Simulation summary

Task: estimate the r2SCAN meta-GGA result for a (100)-oriented surface of RhCu2In (space group I-4m2) (3.9 Å thick film).
Answer: mean density of states in a window of roughly ±0.2 eV centred on E_F 0.521 states/eV per atom

Task: estimate the r2SCAN meta-GGA result for VNi4Ga (space group P-1).
Answer: elastic Debye temperature θ_D 439.6 K

Q: What does r2SCAN meta-GGA give for a neutral Ti vacancy (next to 4 Mo and 10 Ti) in Ti4Mo (space group P-1) (30-atom cell)?
A: The average outward movement of the atoms coordinating the defect site is -0.178 angstrom and the maximum atomic displacement in the host lattice is 0.999 angstrom.

Task: estimate the DFT (PBEsol) result for K3RbCd2Cl4Br4 (space group Amm2) (remark: doubtful: the cell and its end members may not have kept one structure).
Answer: energy of mixing ΔE_mix (reference states: Rb2CdCl2Br2 and K2CdCl2Br2, both in space group I4/mmm) 0.655 meV atom⁻¹

Task: estimate the DFT (PBEsol) result for RaSr2Cd6As6 (space group P-31m).
Answer: volume 26 Å^3/atom

Q: What does TM give for a (100)-oriented surface of Ta3W2Mo2 (space group P-1) (8.1 Å thick film)?
A: The work function φ is 4.1 eV.

Task: estimate the HISS result for an indium substitutional on silicon in B2 CoSi (on 1 of 16 sublattice sites).
Answer: mean density of states in a window of roughly ±0.4 eV centred on E_F 0.113 states/eV per atom, spin polarization P close to the Fermi level 29.21 %, net spin magnetization integrated over the cell 13.6 μB and largest on-site spin moment 1.160 μB

Task: estimate the DFT (PBEsol) result for Ba3Al2Ge2 (space group Immm) (remark: without LO-TO splitting).
Answer: highest Γ-point phonon frequency 355 cm⁻¹